Simulation summary

| crystal | system | method | remark | core-level C 1s binding energy (from the vacuum level of the adsorbate-free surface, calibrated to one measured line) [eV] |
|---|---|---|---|---|
| hydroxyl-terminated monoclinic HfO2 (-111) (terminal OH: 2.3 nm⁻², bridging OH: 2.3 nm⁻², H2O: 2.3 nm⁻²) | C atom (in C5H5Mg; bonded to H, 2 C and Mg; one of 5 alike) of the adsorbed product of the step O-H* + MgCp2 → O-Mg(C5H5)* + CpH, adsorbed at a surface density of 0.76 × 10¹⁴ per cm² | r2SCAN ΔSCF on r2SCAN+rVV10 geometries | its lab check passed, but had no case like this; the product may have lower forms | 288.85 |